Simulation summary

Q: What does G₀W₀@r2SCAN give for MgP2 [P21/c]?
A: The calculated least direct gap by G0W0 with spin-orbit coupling is 1.85 eV and the calculated excess of the least direct gap over the band gap by G0W0 with spin-orbit coupling is 0.03 eV.

Task: estimate the G₀W₀@r2SCAN (with r2SCAN's spin-orbit coupling added) result for orthorhombic K2NaGaP2 [Ibam].
Answer: calculated least direct gap by G0W0 with spin-orbit coupling 2.47 eV and calculated excess of the least direct gap over the band gap by G0W0 with spin-orbit coupling 0.00 eV

Task: estimate the G₀W₀@r2SCAN (with r2SCAN's spin-orbit coupling added) result for orthorhombic CaPbAl4O8 [Imm2].
Answer: calculated least direct gap by G0W0 with spin-orbit coupling 5.95 eV and calculated excess of the least direct gap over the band gap by G0W0 with spin-orbit coupling 0.06 eV

Task: estimate the G₀W₀@r2SCAN (with r2SCAN's spin-orbit coupling added) result for cubic Cs2HgTe [Fm-3m].
Answer: calculated least direct gap by G0W0 with spin-orbit coupling 2.94 eV and calculated excess of the least direct gap over the band gap by G0W0 with spin-orbit coupling 0.17 eV

Task: estimate the G₀W₀@r2SCAN (with r2SCAN's spin-orbit coupling added) result for monoclinic Y4Ga2O9 [P2_1/c].
Answer: calculated least direct gap by G0W0 with spin-orbit coupling 6.03 eV and calculated excess of the least direct gap over the band gap by G0W0 with spin-orbit coupling 0.00 eV

Q: What does G₀W₀@r2SCAN (with r2SCAN's spin-orbit coupling added) give for LaBiOS2 [P4/nmm]?
A: The calculated least direct gap by G0W0 with spin-orbit coupling is 0.84 eV and the calculated excess of the least direct gap over the band gap by G0W0 with spin-orbit coupling is 0.00 eV.

Task: estimate the G₀W₀@r2SCAN (with r2SCAN's spin-orbit coupling added) result for β-As2Te3.
Answer: calculated least direct gap by G0W0 with spin-orbit coupling 0.32 eV and calculated excess of the least direct gap over the band gap by G0W0 with spin-orbit coupling 0.03 eV

Task: estimate the G₀W₀@r2SCAN (with r2SCAN's spin-orbit coupling added) result for orthorhombic Ca3PbSe4 [Pmmm].
Answer: calculated least direct gap by G0W0 with spin-orbit coupling 2.41 eV and calculated excess of the least direct gap over the band gap by G0W0 with spin-orbit coupling 0.00 eV

Task: estimate the G₀W₀@r2SCAN (with r2SCAN's spin-orbit coupling added) result for beta-PbO [Pbcm].
Answer: calculated least direct gap by G0W0 with spin-orbit coupling 3.42 eV and calculated excess of the least direct gap over the band gap by G0W0 with spin-orbit coupling 0.33 eV

Task: estimate the G₀W₀@r2SCAN (with r2SCAN's spin-orbit coupling added) result for Na8SnSb4 [Fd-3m].
Answer: calculated least direct gap by G0W0 with spin-orbit coupling 1.00 eV and calculated excess of the least direct gap over the band gap by G0W0 with spin-orbit coupling 0.00 eV

Task: estimate the G₀W₀@r2SCAN (with r2SCAN's spin-orbit coupling added) result for ZrSnO4 [Cmmm].
Answer: calculated least direct gap by G0W0 with spin-orbit coupling 4.41 eV and calculated excess of the least direct gap over the band gap by G0W0 with spin-orbit coupling 0.00 eV

Q: What does G₀W₀@r2SCAN (with r2SCAN's spin-orbit coupling added) give for Bi3Ga5O12 [Ia-3d]?
A: The calculated least direct gap by G0W0 with spin-orbit coupling is 4.39 eV and the calculated excess of the least direct gap over the band gap by G0W0 with spin-orbit coupling is 0.18 eV.

Q: What does G₀W₀@r2SCAN (with r2SCAN's spin-orbit coupling added) give for monoclinic MgZn2Se3 [Cc]?
A: The calculated least direct gap by G0W0 with spin-orbit coupling is 3.14 eV and the calculated excess of the least direct gap over the band gap by G0W0 with spin-orbit coupling is 0.00 eV.

Task: estimate the G₀W₀@r2SCAN (with r2SCAN's spin-orbit coupling added) result for orthorhombic ZnSiN2 [Pna21].
Answer: calculated least direct gap by G0W0 with spin-orbit coupling 5.55 eV and calculated excess of the least direct gap over the band gap by G0W0 with spin-orbit coupling 0.32 eV

Task: estimate the G₀W₀@r2SCAN (with r2SCAN's spin-orbit coupling added) result for double perovskite Sr2AlNbO6.
Answer: calculated least direct gap by G0W0 with spin-orbit coupling 5.06 eV and calculated excess of the least direct gap over the band gap by G0W0 with spin-orbit coupling 0.00 eV

Task: estimate the G₀W₀@r2SCAN (with r2SCAN's spin-orbit coupling added) result for triclinic SrWN3 [P1].
Answer: calculated least direct gap by G0W0 with spin-orbit coupling 2.24 eV and calculated excess of the least direct gap over the band gap by G0W0 with spin-orbit coupling 0.28 eV